At the HSE06 hybrid DFT level, CaPaV2O8 (I-4m2) shows a calculated band gap of 1.3 eV. At the r2SCAN meta-GGA level, monoclinic La4AgC (C2/c) shows a small-sphere absorption in water over the 400–700 nm range of 23 μm²/μm³ and a small-sphere absorption in water over the 700–1350 nm range of 6.3 μm²/μm³.